Computed values

ordered Mg0.5Zn0.5O (Pmc2_1), Cr on the Zn site (Cr_Zn), ordered alloy; r2SCAN; unpaired electrons (charge +2) 2; unpaired electrons (charge +1) 3; unpaired electrons (charge 0) 4; local moment on the Cr atom (charge +2, in its PAW sphere) 1.79 μB; local moment on the Cr atom (charge +1, in its PAW sphere) 2.56 μB; local moment on the Cr atom (charge 0, in its PAW sphere) 3.22 μB
Al4Sb3As (P-43m), Ti on Al's site, an ordered alloy; r²SCAN+rVV10 (remark: the spin is unsure); unpaired electrons (charge +1) 0.0; unpaired electrons (charge 0) 1; unpaired electrons (charge -1) 2; local moment on the Ti atom (charge 0, in its PAW sphere) 0.94 μB; local moment on the Ti atom (charge -1, in its PAW sphere) 1.52 μB
cubic Sc2O3 (Ia-3), C on O's site; r2SCAN (remark: the spin is unsure); unpaired electrons (charge +6) 0.0